Within PBEsol, LaBiIn2O6 [Pmn21] is found to have a computed VBM–CBM gap of 2.78 eV.

Pb2Mg3SnS6 [P3m1] was studied in PET-OMat-S (machine-learned potential), where its lowest optical phonon frequency at Γ (imaginary shown as negative) equals 39.65 cm⁻¹.

Within HSE06, InGa3N2As2 [P3m1] (remark: doubtful: it includes the strain energy of another functional's geometry) is found to have an E_form of -0.16 eV per atom.

Within r2SCAN, AgCu4NiAl2 [Pm] is found to have an E_form of -0.16 eV per atom.

Within LDA, In2Ga2N2AsSb [C2] (remark: doubtful: it includes the strain energy of another functional's geometry) is found to have an E_form of -0.21 eV per atom.

Within PET-OMat-S (machine-learned potential), Co5Cu [P-6m2] is found to have a lowest optical phonon frequency at Γ (imaginary shown as negative) of 67.80 cm⁻¹.

RbInI4O12 [C2] was studied in HSE06, where its computed Eg (direct) equals 4.671 eV.

Within MACE-MPA-0 (machine-learned potential), Sc4ZrNi5 [P4/mmm] is found to have a C44 of 38.92 GPa, a Hill-averaged Poisson ratio of 0.326, a speed of sound (longitudinal, polycrystalline) of 5.342 km s⁻¹, a polycrystalline shear wave velocity of 2.715 km s⁻¹ and a Debye temperature (elastic) of 357.9 K.